Computed values

r²SCAN run on 2H-molybdenum disulfide (P63/mmc, hexagonal), Re_Mo, 2H polytype, experimental lattice constants, charge state +1 finished: average Bader charge of 6 S atoms 2.4 Å from the defect center = -0.55 e, average Bader charge of 6 Mo atoms 3.2 Å from the defect center = 1.27 e, average Bader charge of 3 S atoms 4.0 Å from the defect center = -0.61 e